Calculated properties

1. anatase TiO2 (I41/amd), F on O's site next to N on O's site, charge 0, Cs symmetry: RPBE at r2SCAN's lattice mean N–Ti distance (defect N to 3 Ti neighbours) 1.902 Å, mean F–Ti distance (defect F to 2 Ti neighbours) 2.055 Å